Relaxed structures from a DFT study of these cases:
- a C dangling bond (backed by three Si) with added Cl near the interface of Al2O3 on 4H-SiC(0001)
- a C dangling bond (backed by three Si) near the interface of Al2O3 on 4H-SiC(0001)

They can include metastable forms and reference structures, such as a clean host or a free molecule. Learned potentials proposed many of the starting structures, and made any amorphous part.

A periodic cell (Al50C75ClH3O81Si75, charge -2), relaxed in r2SCAN:
285
Lattice="11.0974 0 0 -0.4268 11.0892 0 0.2194 0.2714 24.2736" pbc="T T T"
C 8.147 0.746 0.14
C 10.32 3.078 0.204
C 7.275 3.688 0.197
C 4.176 4.437 0.171
C 6.451 6.612 0.199
C 0.429 8.167 0.195
C 5.565 9.563 0.243
C 11.089 0.07 0.314
C 5.12 1.452 0.344
C 2.189 2.279 0.336
C 3.422 7.485 0.33
C 8.647 8.869 0.292
C 2.595 10.307 0.263
C 9.432 5.942 0.446
C 1.302 5.195 0.487
Si 6.474 0.194 0.808
Si 8.583 2.479 0.777
Si 5.539 3.252 0.786
Si 4.702 6.165 0.778
Si 6.864 8.351 0.817
Si 0.889 9.876 0.845
Si 3.401 0.911 0.895
Si 0.428 1.812 0.871
Si 7.693 5.402 0.885
Si 1.702 6.991 0.903
Si 8.968 10.639 0.904
Si 9.894 7.667 0.989
Si 3.881 9.174 0.972
Si 2.613 3.977 1.091
Si 10.676 4.703 1.067
C 6.43 0.265 2.741
C 8.576 2.489 2.729
C 5.56 3.231 2.727
C 4.71 6.188 2.733
C 6.876 8.39 2.75
C 3.43 1.01 2.795
C 0.459 1.774 2.787
C 7.699 5.431 2.791
C 1.726 6.943 2.813
C 3.877 9.158 2.85
C 0.862 9.892 2.78
C 8.973 10.625 2.801
C 2.592 3.972 2.912
C 10.693 4.712 2.904
C 9.859 7.669 2.857
Si 1.722 0.519 3.413
Si 9.837 1.267 3.402
Si 6.86 1.997 3.354
Si 3.884 2.724 3.437
Si 8.966 4.202 3.437
Si 5.985 4.956 3.39
Si 3.024 5.727 3.439
Si 8.134 7.165 3.419
Si 5.159 7.908 3.397
Si 2.156 8.674 3.433
Si 10.267 9.408 3.433
Si 7.274 10.122 3.402
Si 4.303 10.878 3.423
Si 0.874 3.471 3.486
Si 0.035 6.451 3.48
C 1.731 0.53 5.318
C 9.841 1.276 5.312
C 6.855 2.007 5.282
C 3.879 2.742 5.331
C 8.979 4.22 5.333
C 5.993 4.964 5.302
C 3.02 5.716 5.337
C 8.133 7.18 5.323
C 5.155 7.914 5.312
C 2.159 8.665 5.334
C 10.268 9.41 5.329
C 7.275 10.133 5.309
C 4.298 10.886 5.322
C 0.882 3.483 5.362
C 0.033 6.447 5.361
Si 6.43 0.283 5.932
Si 3.441 1.02 5.944
Si 8.551 2.498 5.94
Si 5.586 3.242 5.935
Si 7.701 5.458 5.944
Si 6.853 8.413 5.949
Si 3.875 9.155 5.942
Si 0.88 9.895 5.949
Si 8.983 10.639 5.936
Si 0.452 1.755 5.952
Si 2.598 3.983 5.954
Si 10.693 4.719 5.963
Si 4.729 6.2 5.953
Si 1.741 6.943 5.968
Si 9.84 7.685 5.951
C 6.426 0.286 7.825
C 3.441 1.029 7.83
C 0.458 1.76 7.837
C 8.547 2.507 7.836
C 5.588 3.255 7.828
C 2.597 3.988 7.844
C 10.696 4.724 7.846
C 7.711 5.471 7.833
C 4.729 6.206 7.848
C 9.843 7.693 7.832
C 6.853 8.424 7.844
C 3.874 9.162 7.843
C 0.886 9.892 7.837
C 8.986 10.647 7.827
C 1.743 6.938 7.854
Si 5.155 1.53 8.45
Si 8.122 0.777 8.464
Si 2.168 2.263 8.466
Si 10.262 2.991 8.451
Si 7.283 3.763 8.488
Si 4.308 4.479 8.477
Si 1.311 5.213 8.482
Si 9.417 5.974 8.47
Si 6.439 6.697 8.49
Si 3.45 7.44 8.486
Si 0.455 8.165 8.474
Si 8.561 8.924 8.472
Si 5.578 9.656 8.494
Si 2.59 10.396 8.471
Si 10.702 11.12 8.459
C 5.152 1.546 10.318
C 10.254 2.986 10.327
C 9.435 5.997 10.341
C 10.712 11.113 10.345
C 8.108 0.779 10.363
C 2.174 2.275 10.373
C 7.287 3.788 10.411
C 4.305 4.48 10.378
C 1.309 5.203 10.386
C 6.447 6.702 10.381
C 3.444 7.445 10.386
C 0.468 8.158 10.367
C 8.562 8.939 10.351
C 5.572 9.662 10.412
C 2.591 10.41 10.369
Si 0.452 1.762 10.92
Si 8.542 2.506 10.914
Si 6.391 0.312 11.01
Si 3.461 1.05 10.962
Si 5.581 3.251 11.007
Si 2.599 3.997 10.984
Si 10.67 4.723 10.965
Si 4.742 6.213 10.984
Si 1.739 6.918 10.995
Si 9.846 7.718 10.991
Si 6.865 8.425 11.034
Si 3.863 9.173 11.011
Si 0.894 9.876 10.974
Si 8.988 10.657 10.96
Si 7.766 5.535 11.067
H 0.458 1.74 12.398
O 10.55 4.651 12.546
H 4.708 6.186 12.477
O 6.199 0.447 12.646
O 3.567 1.12 12.62
O 8.453 2.458 12.57
O 9.765 7.896 12.64
O 6.93 8.304 12.63
O 0.891 9.683 12.621
O 9.101 10.758 12.592
O 5.546 3.138 12.669
O 2.706 4.015 12.656
O 7.998 5.7 12.697
O 1.836 6.882 12.654
O 3.741 9.289 12.658
Al 8.135 7.473 13.609
Al 4.281 10.956 13.599
Al 6.9 2.318 13.696
Al 3.721 2.759 13.722
Al 9.278 4.168 13.673
Al 2.091 8.543 13.693
Al 10.258 9.437 13.748
Al 9.605 1.077 13.806
Al 2.567 5.478 13.932
O 10.286 2.692 14.23
O 10.593 11.177 14.414
O 7.976 1.037 14.597
O 7.671 3.77 14.565
O 2.767 10.267 14.617
O 4.899 1.744 14.693
O 2.103 1.923 14.683
O 2.963 7.143 14.703
O 8.785 8.9 14.657
O 3.819 4.335 14.787
O 0.541 8.711 14.808
Al 1.222 11.24 14.844
O 1.185 4.727 14.9
Al 0.714 2.979 15.042
O 9.628 5.378 15.012
O 5.29 10.36 15.088
O 7.512 6.903 15.245
Al 7.718 5.19 15.676
Al 0.033 5.711 15.841
Al 6.704 11.218 15.811
Al 3.973 9.653 16.082
Al 8.164 8.403 16.273
Al 4.728 1.516 16.451
Al 4.361 4.443 16.469
Al 3.011 7.25 16.466
O 6.144 4.42 16.599
Al 0.525 8.681 16.647
O 0.843 10.847 16.576
O 0.128 2.537 16.677
O 1.116 6.904 16.674
O 6.427 1.483 16.825
O 4.665 8.057 16.778
O 2.432 8.943 16.839
O 7.455 10.045 16.889
O 9.808 8.456 17.122
O 3.653 11.121 17.06
O 3.256 5.636 17.228
O 8.534 4.95 17.289
O 4.052 2.888 17.357
Al 0.511 1.068 17.544
Al 7.055 3.069 17.473
O -0.026 4.985 17.468
Al 9.953 3.614 17.623
O 8.663 2.422 17.665
O 7.298 7.518 17.803
Al 2.129 10.596 17.893
Al 1.59 5.502 18.123
O 2.063 1.225 18.437
Al 8.559 6.387 18.377
Al 5.485 7.777 18.363
O 10.421 0.265 18.495
O 0.696 9.083 18.555
Al 7.275 10.195 18.673
O 1.915 3.877 18.837
Al 3.155 2.572 18.905
Al 10.063 8.882 18.953
O 5.71 9.485 19.032
O 6.457 3.345 19.205
O 7.719 0.742 19.347
Al 9.389 1.419 19.319
O 10.337 2.988 19.291
O 9.839 7.125 19.384
O 2.757 10.08 19.424
O 5.558 6.211 19.471
O 1.547 6.624 19.503
O 3.805 7.867 19.498
Al 2.063 8.418 19.643
O 8.467 9.36 19.626
O 5.088 0.986 19.778
O 8.248 5.373 19.792
Al 4.395 10.366 19.892
Al 0.77 3.269 20.046
Al 6.606 4.926 19.979
Al 6.548 1.807 20.113
O 3.387 2.773 20.655
Al 4.453 6.88 20.758
Al 9.406 6.218 20.935
O 0.941 1.843 21.02
O 9.661 0.828 21.082
O 10.468 9.528 21.126
O 0.712 4.562 21.181
Al 1.445 6.28 21.263
Al 8.597 9.178 21.442
O 3.282 5.765 21.501
O 1.744 8.321 21.49
Al -0.171 11.328 21.531
O 7.532 2.291 21.61
O 8.228 7.371 21.642
O 4.289 10.031 21.622
Al 2.572 1.646 21.711
O 6.546 5.025 21.784
O 5.645 7.741 21.778
O 10.877 6.781 21.87
O 1.719 11.02 21.901
O 7.199 10.242 21.967
O 9.295 4.667 22.07
Al 8.423 0.798 22.365
Al 7.742 3.863 22.498
Al 6.843 6.7 22.504
Al 0.026 8.451 22.484
Al 5.636 9.422 22.558
Al 2.763 9.683 22.559
Al 10.934 4.323 22.722
Al 3.231 4.501 22.75
Cl 5.124 1.61 22.798
O 2.531 2.804 23.124
O 10.949 0.442 23.211
O 3.615 8.185 23.225
O 9.324 9.042 23.167
O 1.499 5.224 23.285
H 9.694 6.271 23.633

A periodic cell (Al50C75ClH3O81Si75, charge -1, net moment 1 μB), relaxed in r2SCAN:
285
Lattice="11.0974 0 0 -0.4268 11.0892 0 0.2194 0.2714 24.2736" pbc="T T T"
C 8.117 0.766 0.117
C 4.226 4.361 0.064
C 10.282 3.021 0.229
C 7.268 3.699 0.227
C 0.38 8.142 0.202
C 5.542 9.598 0.216
C 0.01 0.046 0.322
C 2.114 2.12 0.291
C 1.24 5.151 0.327
C 6.441 6.636 0.254
C 3.379 7.476 0.259
C 8.623 8.885 0.289
C 2.518 10.383 0.331
C 5.105 1.468 0.446
C 9.412 5.934 0.442
Si 4.694 6.101 0.733
Si 6.459 0.211 0.848
Si 8.562 2.481 0.801
Si 5.556 3.263 0.839
Si 2.591 3.864 0.82
Si 6.844 8.361 0.828
Si 0.433 1.788 0.947
Si 7.681 5.404 0.913
Si 1.659 6.932 0.854
Si 3.885 9.152 0.93
Si 0.82 9.81 0.925
Si 8.944 10.647 0.861
Si 3.371 1.001 1.027
Si 9.864 7.649 0.996
Si 10.66 4.673 1.051
C 8.552 2.484 2.743
C 4.687 6.175 2.691
C 6.861 8.403 2.744
C 6.425 0.262 2.757
C 0.424 1.757 2.83
C 5.55 3.235 2.755
C 2.566 3.952 2.754
C 7.687 5.433 2.803
C 1.707 6.916 2.765
C 3.847 9.156 2.798
C 0.853 9.873 2.807
C 8.977 10.638 2.769
C 3.421 0.998 2.867
C 10.675 4.698 2.885
C 9.834 7.666 2.854
Si 1.702 0.513 3.449
Si 9.816 1.268 3.426
Si 6.846 1.999 3.381
Si 3.856 2.746 3.425
Si 8.955 4.196 3.445
Si 5.973 4.957 3.397
Si 2.999 5.681 3.378
Si 8.117 7.163 3.426
Si 5.141 7.895 3.372
Si 2.143 8.639 3.422
Si 10.245 9.399 3.44
Si 7.276 10.125 3.403
Si 4.299 10.866 3.438
Si 0.879 3.468 3.455
Si 0.017 6.434 3.463
C 1.72 0.519 5.331
C 9.826 1.272 5.322
C 6.843 2.005 5.291
C 3.863 2.749 5.318
C 0.883 3.483 5.338
C 8.973 4.217 5.333
C 5.986 4.968 5.298
C 3.009 5.699 5.293
C 0.024 6.442 5.34
C 8.124 7.179 5.318
C 5.143 7.91 5.284
C 2.155 8.65 5.315
C 10.258 9.408 5.324
C 7.276 10.132 5.3
C 4.295 10.872 5.321
Si 6.427 0.278 5.935
Si 3.435 1.02 5.939
Si 5.574 3.245 5.934
Si 2.588 3.982 5.95
Si 7.694 5.457 5.945
Si 4.712 6.195 5.936
Si 9.833 7.68 5.947
Si 6.844 8.411 5.939
Si 3.867 9.144 5.938
Si 0.874 9.883 5.948
Si 8.977 10.637 5.944
Si 0.444 1.758 5.95
Si 8.542 2.498 5.951
Si 10.691 4.715 5.956
Si 1.736 6.927 5.95
C 6.428 0.284 7.817
C 3.445 1.029 7.819
C 0.459 1.763 7.829
C 8.547 2.508 7.838
C 5.587 3.257 7.822
C 2.596 3.988 7.836
C 10.697 4.724 7.837
C 7.71 5.471 7.828
C 4.723 6.205 7.83
C 1.743 6.931 7.837
C 9.844 7.689 7.821
C 6.849 8.422 7.828
C 3.872 9.156 7.829
C 0.889 9.884 7.826
C 8.987 10.644 7.822
Si 5.158 1.531 8.444
Si 10.707 11.119 8.448
Si 8.125 0.777 8.462
Si 2.172 2.263 8.461
Si 10.266 2.993 8.452
Si 7.285 3.766 8.491
Si 4.306 4.48 8.473
Si 1.311 5.211 8.48
Si 9.418 5.973 8.468
Si 6.435 6.697 8.481
Si 3.447 7.437 8.479
Si 0.457 8.159 8.467
Si 8.56 8.92 8.462
Si 5.575 9.653 8.482
Si 2.594 10.395 8.462
C 5.165 1.549 10.307
C 10.266 2.991 10.326
C 9.442 6 10.337
C 8.567 8.938 10.337
C 10.724 11.113 10.325
C 8.119 0.78 10.351
C 2.185 2.272 10.364
C 7.302 3.795 10.41
C 4.312 4.481 10.37
C 1.316 5.204 10.383
C 6.448 6.706 10.368
C 3.447 7.445 10.378
C 0.475 8.156 10.356
C 5.573 9.662 10.388
C 2.602 10.412 10.354
Si 0.464 1.759 10.91
Si 8.557 2.507 10.912
Si 9.001 10.657 10.938
Si 6.403 0.307 10.992
Si 3.478 1.05 10.955
Si 5.598 3.255 10.996
Si 2.606 3.993 10.982
Si 10.678 4.73 10.966
Si 4.747 6.215 10.978
Si 1.745 6.918 10.997
Si 9.855 7.724 10.986
Si 6.864 8.433 11.015
Si 3.868 9.173 10.999
Si 0.906 9.876 10.958
Si 7.772 5.55 11.074
H 0.472 1.728 12.387
H 4.715 6.192 12.47
O 6.221 0.412 12.623
O 3.605 1.116 12.61
O 8.496 2.44 12.565
O 10.57 4.686 12.551
O 9.778 7.924 12.634
O 6.919 8.344 12.612
O 3.751 9.289 12.649
O 0.911 9.684 12.597
O 9.14 10.763 12.565
O 5.587 3.151 12.651
O 2.709 3.999 12.652
O 7.992 5.766 12.693
O 1.846 6.885 12.658
Al 8.146 7.525 13.57
Al 4.312 10.934 13.574
Al 6.929 2.331 13.699
Al 3.758 2.744 13.71
Al 9.393 4.154 13.737
Al 2.094 8.556 13.696
Al 10.265 9.495 13.727
Al 9.645 1.1 13.758
Al 2.575 5.464 13.937
O 10.364 2.686 14.22
O 10.609 11.214 14.399
O 8.032 1.033 14.556
O 5.031 1.76 14.631
O 7.768 3.767 14.568
O 8.766 8.985 14.623
O 2.814 10.263 14.64
O 2.18 1.862 14.694
O 3.864 4.348 14.746
O 2.954 7.141 14.725
O 0.571 8.863 14.818
Al 1.209 11.179 14.914
O 1.245 4.662 14.953
Al 0.792 2.901 15.053
O 9.727 5.334 15.111
O 5.332 10.35 15.085
O 7.61 6.932 15.216
Al 7.804 5.224 15.646
Al 6.78 11.204 15.757
Al 0.136 5.616 15.974
Al 3.998 9.63 16.068
Al 8.2 8.437 16.235
Al 4.917 1.512 16.372
Al 4.447 4.466 16.405
O 6.221 4.519 16.498
Al 2.899 7.228 16.493
O 1.042 6.974 16.613
O 0.189 2.415 16.665
Al 0.474 8.718 16.668
O 0.784 10.854 16.671
O 6.625 1.559 16.764
O 4.607 8.01 16.85
O 2.425 8.973 16.855
O 7.415 10.052 16.922
O 3.761 11.142 17.041
O 9.772 8.566 17.092
O 4.154 2.871 17.203
O 8.58 4.859 17.311
O 3.251 5.59 17.253
Al 7.305 3.226 17.41
O 0.269 4.847 17.636
O 7.311 7.461 17.724
Al 0.489 1.075 17.814
Al 10.302 3.454 17.785
Al 2.185 10.606 17.803
O 8.85 2.471 17.972
Al 5.654 7.783 18.27
O 2.175 1.2 18.424
Al 1.863 5.243 18.411
Al 8.456 6.289 18.41
O 0.593 8.989 18.61
O 9.901 11.158 18.638
Al 7.136 10.323 18.687
Al 3.489 2.329 18.757
Al 9.911 8.993 18.904
O 6.564 3.495 18.963
O 5.567 9.514 18.96
O 10.956 2.486 19.217
O 2.407 3.695 19.2
O 9.721 7.132 19.325
O 2.731 10.06 19.347
Al 9.324 1.389 19.374
O 7.512 0.838 19.487
O 5.353 6.455 19.544
O 4.783 1.277 19.578
O 8.232 9.331 19.598
O 1.67 6.51 19.655
Al 1.818 8.459 19.797
Al 4.33 10.539 19.769
O 7.989 5.474 19.881
Al 6.26 2.211 20.131
Al 6.28 4.925 20.067
Al 1.3 2.85 20.386
O 3.408 8.205 20.582
O 5.111 3.659 20.802
Al 9.357 6.271 20.905
Al 4.43 6.961 21.043
O 10.19 9.577 21.044
O 1.328 1.152 21.051
O 0.513 4.276 21.106
O 9.604 1.078 21.204
Al 1.449 5.854 21.38
Al 8.464 9.208 21.396
O 1.351 9.028 21.509
O 4.448 10.318 21.516
Al 10.647 11.239 21.461
O 7.425 2.467 21.618
O 3.328 5.67 21.613
O 10.959 6.839 21.711
O 8.297 7.457 21.737
O 2.688 2.93 21.803
O 6.514 5.291 21.931
O 5.721 7.937 21.89
Al 2.978 9.36 22.047
O 7.216 10.392 21.954
O 9.217 4.758 22.085
Al 4.003 4.088 22.154
Al 8.216 0.986 22.33
Al 7.637 4.026 22.518
Al -0.064 8.486 22.469
Al 5.712 9.634 22.512
Al 6.897 6.864 22.595
Al 2.16 1.456 22.704
Al 10.789 4.214 22.703
Cl 5.115 1.692 22.927
O 2.542 10.845 23.142
O 0.454 0.527 23.171
O 1.148 5.24 23.199
O 3.497 8.078 23.151
O 9.319 9.224 23.167
H 9.679 6.258 23.628

A periodic cell (Al50C75ClH3O81Si75), relaxed in HSE06:
285
Lattice="11.0974 0 0 -0.4268 11.0892 0 0.2194 0.2714 24.2736" pbc="T T T"
C 8.151 0.808 0.114
C 7.303 3.737 0.233
C 4.302 4.441 0.161
C 0.409 8.202 0.207
C 5.566 9.639 0.214
C 0.033 0.097 0.313
C 2.157 2.291 0.326
C 10.312 3.085 0.271
C 6.475 6.684 0.268
C 3.42 7.509 0.29
C 8.654 8.921 0.266
C 2.538 10.432 0.328
C 5.141 1.52 0.444
C 1.279 5.241 0.382
C 9.444 5.979 0.45
Si 6.487 0.255 0.838
Si 8.592 2.524 0.817
Si 4.731 6.195 0.791
Si 6.877 8.416 0.831
Si 5.605 3.304 0.896
Si 2.628 4.025 0.911
Si 7.715 5.454 0.922
Si 1.686 7.016 0.878
Si 3.896 9.199 0.929
Si 0.828 9.872 0.936
Si 8.975 10.687 0.863
Si 3.416 1.053 1.007
Si 0.427 1.845 0.957
Si 9.891 7.703 0.998
Si 10.696 4.748 1.085
C 6.446 0.307 2.749
C 8.578 2.524 2.749
C 4.718 6.228 2.725
C 6.885 8.448 2.744
C 3.433 1.055 2.85
C 0.459 1.802 2.829
C 5.584 3.278 2.784
C 2.6 4.015 2.801
C 7.713 5.474 2.809
C 1.731 6.974 2.786
C 3.867 9.208 2.8
C 0.874 9.922 2.816
C 8.995 10.674 2.769
C 10.701 4.748 2.911
C 9.858 7.711 2.857
Si 9.84 1.305 3.423
Si 6.874 2.037 3.39
Si 3.882 2.794 3.437
Si 6 5.007 3.412
Si 3.024 5.75 3.406
Si 8.14 7.208 3.426
Si 5.163 7.953 3.379
Si 2.163 8.692 3.432
Si 10.265 9.442 3.443
Si 7.295 10.168 3.401
Si 4.317 10.915 3.428
Si 1.724 0.555 3.45
Si 0.9 3.518 3.468
Si 8.979 4.239 3.452
Si 0.042 6.487 3.476
C 1.74 0.559 5.33
C 9.849 1.307 5.318
C 6.866 2.039 5.293
C 3.883 2.787 5.323
C 0.901 3.519 5.345
C 8.991 4.253 5.337
C 6.006 5.007 5.306
C 3.027 5.744 5.308
C 8.142 7.217 5.318
C 5.161 7.956 5.286
C 2.173 8.693 5.322
C 10.276 9.445 5.327
C 7.294 10.171 5.297
C 4.311 10.915 5.312
C 0.043 6.483 5.351
Si 6.444 0.314 5.926
Si 3.454 1.057 5.934
Si 0.464 1.792 5.948
Si 8.563 2.532 5.946
Si 5.596 3.281 5.93
Si 2.607 4.022 5.949
Si 7.714 5.494 5.943
Si 4.733 6.238 5.934
Si 9.851 7.717 5.946
Si 6.862 8.45 5.933
Si 3.885 9.187 5.934
Si 0.891 9.921 5.947
Si 8.995 10.671 5.938
Si 10.708 4.752 5.955
Si 1.752 6.969 5.956
C 6.44 0.313 7.809
C 3.458 1.06 7.814
C 0.472 1.791 7.827
C 8.564 2.535 7.832
C 5.604 3.287 7.816
C 2.608 4.02 7.834
C 10.71 4.752 7.838
C 7.726 5.502 7.825
C 4.738 6.24 7.824
C 1.753 6.964 7.842
C 9.857 7.719 7.823
C 6.863 8.454 7.821
C 3.885 9.191 7.827
C 0.901 9.916 7.826
C 9 10.672 7.819
Si 8.137 0.804 8.447
Si 5.171 1.558 8.426
Si 2.185 2.292 8.448
Si 10.279 3.02 8.444
Si 10.719 11.147 8.443
Si 7.304 3.794 8.474
Si 4.321 4.513 8.45
Si 1.32 5.24 8.475
Si 9.432 6 8.463
Si 6.449 6.728 8.467
Si 3.459 7.468 8.467
Si 0.468 8.192 8.465
Si 8.571 8.945 8.452
Si 5.59 9.683 8.471
Si 2.604 10.426 8.454
C 8.126 0.797 10.338
C 5.174 1.571 10.291
C 10.274 3.007 10.319
C 4.325 4.507 10.344
C 9.45 6.017 10.336
C 6.456 6.728 10.35
C 8.571 8.952 10.327
C 2.607 10.439 10.35
C 10.73 11.133 10.323
C 2.194 2.296 10.351
C 7.319 3.814 10.396
C 1.317 5.223 10.384
C 3.453 7.468 10.364
C 0.48 8.182 10.36
C 5.585 9.687 10.38
Si 3.484 1.077 10.938
Si 0.473 1.779 10.899
Si 8.567 2.518 10.895
Si 5.614 3.281 10.937
Si 2.62 4.016 10.945
Si 9.005 10.667 10.913
Si 6.411 0.332 10.972
Si 10.674 4.74 10.966
Si 4.756 6.24 10.952
Si 1.752 6.94 10.977
Si 9.855 7.74 10.973
Si 6.87 8.447 11.004
Si 3.877 9.196 10.967
Si 0.911 9.902 10.961
Si 7.773 5.569 11.054
H 0.494 1.737 12.376
H 4.723 6.207 12.444
O 10.532 4.658 12.55
O 9.113 10.732 12.545
O 6.222 0.462 12.614
O 3.619 1.16 12.602
O 8.489 2.419 12.555
O 5.598 3.175 12.609
O 2.768 4.016 12.62
O 1.848 6.895 12.641
O 9.758 7.913 12.627
O 6.91 8.338 12.602
O 3.767 9.308 12.615
O 0.917 9.716 12.609
O 7.954 5.768 12.676
Al 3.982 2.856 13.546
Al 4.282 10.911 13.524
Al 8.098 7.457 13.552
Al 6.92 2.243 13.658
Al 9.383 4.037 13.717
Al 2.084 8.522 13.663
Al 10.173 9.435 13.709
Al 9.599 1.028 13.758
Al 2.575 5.426 13.914
O 10.36 2.591 14.197
O 10.478 11.104 14.455
O 7.993 0.978 14.568
O 5.043 1.788 14.587
O 7.747 3.694 14.551
O 8.711 8.895 14.633
O 2.781 10.153 14.617
O 3.9 4.34 14.716
O 2.937 7.092 14.713
O 2.046 1.628 14.841
O 0.543 8.851 14.795
Al 1.108 10.983 14.844
O 1.265 4.563 14.922
Al 0.775 2.792 15.054
O 9.729 5.178 15.138
O 5.265 10.33 15.059
O 7.616 6.826 15.233
Al 7.833 5.117 15.647
Al 6.717 11.138 15.747
Al 0.159 5.519 15.937
Al 3.936 9.571 16.022
Al 8.162 8.338 16.236
Al 4.778 1.444 16.285
Al 4.421 4.407 16.391
O 6.207 4.417 16.513
Al 2.868 7.169 16.474
O 1.014 6.915 16.562
Al 0.43 8.643 16.645
O 11.151 2.419 16.686
O 0.664 10.668 16.663
O 6.468 1.428 16.756
O 4.568 7.971 16.831
O 2.376 8.9 16.869
O 7.381 9.989 16.916
O 3.662 11.083 16.995
O 9.732 8.449 17.109
O 4.081 2.814 17.182
O 3.227 5.531 17.252
Al 7.111 3.029 17.372
O 8.613 4.806 17.351
Al 0.444 0.979 17.568
O 0.272 4.791 17.596
Al 10.065 3.547 17.68
O 8.711 2.351 17.758
O 7.264 7.376 17.752
Al 2.127 10.536 17.758
O 2.05 1.156 18.3
Al 5.602 7.744 18.255
Al 1.828 5.203 18.406
Al 8.329 6.149 18.47
O 0.519 8.853 18.644
Al 3.373 2.242 18.711
Al 7.099 10.269 18.684
O 10.477 0.353 18.858
Al 9.87 8.623 18.923
O 6.47 3.402 18.962
O 5.526 9.47 18.957
O 2.284 3.592 19.213
Al 9.13 1.58 19.346
O 10.469 2.898 19.335
O 9.678 6.896 19.328
O 2.636 10.059 19.335
O 7.428 0.81 19.449
O 5.303 6.413 19.533
O 8.27 9.297 19.545
O 4.663 1.238 19.588
O 1.717 6.439 19.701
Al 1.796 8.415 19.816
Al 4.262 10.475 19.771
Al 6.169 4.847 20.034
O 7.862 5.381 19.964
Al 6.156 2.151 20.173
Al 0.913 2.912 20.153
O 3.42 8.227 20.545
Al 10.519 11.212 20.631
O 5.026 3.618 20.848
O 1.238 1.273 20.892
O 10.193 9.503 20.946
Al 9.37 6.195 20.971
Al 4.45 7.005 21.039
O 9.55 1.073 21.102
O 0.705 4.213 21.262
Al 8.478 9.175 21.413
Al 1.527 5.843 21.468
O 1.369 9.023 21.502
O 4.443 10.316 21.519
O 7.422 2.45 21.594
O 3.446 5.675 21.692
O 10.975 6.845 21.693
O 8.274 7.396 21.7
O 5.758 7.951 21.853
O 7.239 10.38 21.933
O 6.359 5.228 22.041
O 9.277 4.705 22.08
Al 2.994 9.319 22.076
Al 8.281 0.967 22.337
Al 4.54 4.432 22.407
Al 7.687 3.987 22.528
Al -0.056 8.531 22.486
Al 5.725 9.647 22.52
Al 1.831 1.018 22.562
Al 6.883 6.865 22.622
Al 10.879 4.222 22.794
Cl 5.091 1.841 22.942
O 0.3 0.429 23.127
O 2.308 2.583 23.132
O 9.313 9.153 23.138
O 2.522 10.799 23.121
O 3.567 8.079 23.156
O 1.18 5.342 23.256
H 9.729 6.294 23.637
